RPBE predicts that Sn at the (10-12)[1-210] symmetric tilt grain boundary in hcp Ru (solute concentration per unit boundary area: 1.46 nm⁻²) (remark: the same calculation in r2SCAN missed its lab check) has a minimum segregation energy over all sites, relative to the most stable bulk Ru site (negative if bound) of -0.50 eV.